Computed values

| crystal | space group | case | theory | remark | result | experimental value |
|---|---|---|---|---|---|---|
| Bi2O2S | Pnnm | +1% uniaxial strain along [001] | BEEF-vdW | - | average volume per atom 19.1 Å3/atom | - |
| Ni2Co3Pd | P-6m2 | -0.5% biaxial strain in the (11-20) plane | PBEsol | - | N(E) within ~0.2 eV of E_F 1.032 states/eV per atom; spin polarisation near the Fermi level -68.76 %; maximum local spin moment 1.804 μB; strain energy per atom 0.714 meV/atom; mean in-plane stress σ_∥ (positive = tensile) -2.052 GPa | - |
| CuSnAs2 | I-42d | - | rVV10 | - | N(E) within ~0.4 eV of E_F 0.455 states/eV per atom | - |
| CsScGeBr6 | P312 | - | PBEsol | - | Voigt–Reuss–Hill shear modulus 4.68 GPa; polycrystalline Young's modulus (Hill) 12.60 GPa; second-order elastic constant C11 24.41 GPa; second-order elastic constant C12 13.72 GPa; second-order elastic constant C13 9.65 GPa | - |
| Ba2CdWO6 | I4/m | - | PBEsol | - | incompressibility 131 GPa | - |
| Sr2SnPbSi | Pm | +2.4% biaxial strain in the (010) plane | PBEsol | - | N(E) within ~0.2 eV of E_F 0.523 states/eV per atom; strain energy per atom 8.270 meV/atom; mean in-plane stress σ_∥ (positive = tensile) 1.532 GPa | - |
| Mg4BiPN6 | Cm | - | TASK | doubtful | harmonic mean of the directional hole effective masses 1.698 m0 | - |
| Hf2V3Co | R-3m | - | PBEsol | - | wavenumber of the lowest-lying optical phonon at the Brillouin zone centre (negative if imaginary) 109.1 cm^-1 | - |
| Ba2AlO3Br | P4/nmm | - | MACE-MPA-0+D3(BJ) (machine-learned potential) | - | average volume per atom 18.4 Å3/atom | - |
| Ta2NbSi | Ama2 | - | HSE06 | doubtful: it includes the strain energy of another functional's geometry | formation energy per atom -0.37 eV atom⁻¹ | - |
| Sr4Sn2SiGe3 | Cm | - | PET-OMat-S (machine-learned potential) | - | incompressibility 37 GPa | - |
| SrTe | P6_3/mmc | - | PET-MAD-S 1.6 (machine-learned potential) | - | average volume per atom 37.9 Å3/atom | - |
| Ba2GaVO6 | Fm-3m | - | PBEsol | - | wavenumber of the lowest-lying optical phonon at the Brillouin zone centre (negative if imaginary) 134.8 cm^-1; relative permittivity ε_r (electronic contribution, averaged over directions) 6.499; isotropically averaged refractive index n(λ → ∞) 2.549; birefringence n_∥ − n_⊥ relative to the optic axis 0.000 | - |
| Cd3Al2Te6 | R3 | - | PBEsol | - | wavenumber of the lowest-lying optical phonon at the Brillouin zone centre (negative if imaginary) 34.25 cm^-1; relative permittivity ε_r (electronic contribution, averaged over directions) 8.069; isotropically averaged refractive index n(λ → ∞) 2.841 | - |
| CdAs2 | I4_122 | - | r2SCAN | - | average volume per atom 25.5 Å3/atom | - |
| Hf2VMo2 | R-3m | +3.6% [11-20] uniaxial strain, lateral dimensions fixed | HSE06 | - | wavenumber of the lowest-lying optical phonon at the Brillouin zone centre (negative if imaginary) 111.7 cm^-1 | - |
| vacancy-ordered double perovskite Cs2HfBr6 | - | - | TM | - | formation energy per atom -1.93 eV atom⁻¹ | formation enthalpy -1793 kJ/mol, or -2.065 eV/atom (298 K) |
| Ni3Cu2Ga | P2/m | - | PBEsol | - | N(E) within ~0.4 eV of E_F 0.718 states/eV per atom | - |
| CdI2-type PdTe2 | - | -2.25% [0001] uniaxial strain | r2SCAN | - | a 4.087 Å; c lattice constant 5.139 Å; crystallographic density D_x 8.076 g/cc; mean nearest-neighbour distance 2.721 Å; d_min(Te–first shell) 2.721 Å; longest Te–X distance (X = first-shell neighbor) 2.721 Å | unstrained PdTe2 (CdI2 type, P-3m1): density 8.29 g/cm³ (polycrystal); unstrained PdTe2 (merenskyite, P-3m1): a = 4.037, c = 5.132 Å |
| Au2Al2Se3Te | C2 | at 6 GPa | PBEsol | doubtful | relative permittivity ε_r (electronic contribution, averaged over directions) 12.41; isotropically averaged refractive index n(λ → ∞) 3.522 | - |
| K3Na6As2P | Immm | -3% biaxial strain in the (010) plane | PBEsol | without LO-TO splitting | highest Γ-point phonon frequency 209 cm^-1 | - |
| InGa3P2Sb2 | P-4m2 | - | r2SCAN | - | Voigt–Reuss–Hill shear modulus 37.23 GPa; polycrystalline Young's modulus (Hill) 93.53 GPa; second-order elastic constant C11 121.1 GPa; second-order elastic constant C12 23.60 GPa; second-order elastic constant C13 45.90 GPa | - |
| Ba2Mg2TeSe3 | Pm | - | PBEsol+D3(BJ) | - | conduction-band effective mass 0.55 m0 | - |
| AlB | R-3m | - | r2SCAN | without LO-TO splitting | highest Γ-point phonon frequency 1019 cm^-1 | - |